Simulation summary

HSE run on Mg2WMoO6 (R3), chlorine substituting for oxygen (Cl_O) (site 2 of 2), 1 in every 24 substituted finished: density of states within about 0.4 eV of the Fermi level = 0.007 states/eV per atom, net spin moment of the cell = 7 μB, largest spin moment on one atom = 1.868 μB
SG4 run on Nb2Ti3C5 (R-3m), neutral nitrogen interstitial (N_i), calculated in a cell of 40 atoms finished: density of states within about 0.4 eV of the Fermi level = 0.291 states/eV per atom
optB88-vdW run on Hf3TiSe4Te4 (P3m1), neutral hafnium-on-tellurium antisite (Hf_Te) (site 4 of 4), calculated in a cell of 36 atoms finished: density of states within about 0.4 eV of the Fermi level = 0.470 states/eV per atom
DFT-LDA run on Ti2NiZn5 (I4/mmm), neutral Ni-on-Ti antisite, 32-atom cell finished: density of states within about 0.4 eV of the Fermi level = 0.674 states/eV per atom, net spin moment of the cell = 0.000 μB, largest spin moment on one atom = 0.000 μB